## VCr3Al5 in Imm2
GGA-PBEsol results
density: 4.609 g/cm³
mean distance to the nearest neighbour: 2.478 Å
lattice constant a: 3.881 Å
lattice constant b: 7.933 Å
lattice constant c: 8.001 Å
mean distance from V to its 12 nearest neighbours: 2.758 Å

## Hf₂La₆Sc in #71
r2SCAN meta-GGA results
density: 7.301 g/cm³
mean distance to the nearest neighbour: 3.380 Å
lattice constant a: 4.965 Å
lattice constant b: 10.61 Å
lattice constant c: 10.67 Å
mean distance from Sc to its 12 nearest neighbours: 3.581 Å

## HfIr₆Sc₃Zr₂ in #65
r2SCAN meta-GGA results
density: 13.30 g/cm³
mean distance to the nearest neighbour: 2.815 Å
lattice constant a: 4.429 Å
lattice constant b: 13.28 Å
lattice constant c: 7.001 Å
mean distance from Hf to its 14 nearest neighbours: 3.003 Å

## La₃MoN₆W₂ in #12
r2SCAN meta-GGA results
density: 9.248 g/cm³
mean distance to the nearest neighbour: 2.174 Å
lattice constant a: 9.098 Å
lattice constant b: 5.710 Å
lattice constant c: 6.718 Å
β of the conventional cell: 97.11 °